Q: What does HSE06 give for a complex of Al substituting for Ge and Si substituting for Ge (Al_Ge–Si_Ge) in alpha-quartz germanium oxide (charge +1, spin 1, about C1 symmetry, nucleus: Ge with 4 O at 1.71 to 1.86 Å, 1.86 Å from the atom with the most spin) (remark: the isotropic part lacks core polarization)?
A: The germanium-73 hyperfine tensor eigenvalue closest to zero is 5.54 MHz, the principal HFCC A(⁷³Ge), intermediate in magnitude is 5.81 MHz and the ⁷³Ge principal hyperfine coupling constant (largest in magnitude) is 6.22 MHz.

Q: What does HSE06 give for Ge on La's site next to Ge on La's site in hexagonal La2O3 (P-3m1) (charge +1, spin 1/2, about C1 symmetry, nucleus: Ge with 4 O at 1.75 to 1.79 Å, part of the defect, 3.76 Å from the atom with the most spin) (remark: this charge is never the stable one; the isotropic part lacks core polarization)?
A: The germanium-73 hyperfine tensor eigenvalue closest to zero is -0.20 MHz, the principal HFCC A(⁷³Ge), intermediate in magnitude is -0.26 MHz and the ⁷³Ge principal hyperfine coupling constant (largest in magnitude) is -0.67 MHz.

Task: estimate the HSE06 result for a complex of Sn on a lattice site and H in an interstitial position (Sn_Ge–Hᵢ) in germanium (at the measured lattice, charge 0, spin 1/2, about C3v symmetry, nucleus: Ge with 4 Ge at 2.45 Å, 6.26 Å from the atom with the most spin, mean of 3 alike) (remark: this charge is never the stable one; sensitive to the k-mesh; the isotropic part lacks core polarization).
Answer: germanium-73 hyperfine tensor eigenvalue closest to zero -4.71 MHz, principal HFCC A(⁷³Ge), intermediate in magnitude -4.83 MHz and ⁷³Ge principal hyperfine coupling constant (largest in magnitude) -6.74 MHz

Q: What does HSE06 give for a complex of Ge substituting for Y and an Y monovacancy (Ge_Y–V_Y) in bixbyite yttrium(III) oxide (charge -1, spin 1/2, on the Y site with 6 O at a mean 2.28 Å and the Y site with 6 O at a mean 2.28 Å, about C1 symmetry, nucleus: Ge with 4 O at 1.76 to 1.81 Å, part of the defect, 2.85 Å from the atom with the most spin) (remark: this charge is never the stable one; the isotropic part lacks core polarization)?
A: The germanium-73 hyperfine tensor eigenvalue closest to zero is 1.64 MHz, the principal HFCC A(⁷³Ge), intermediate in magnitude is 1.70 MHz and the ⁷³Ge principal hyperfine coupling constant (largest in magnitude) is 1.88 MHz.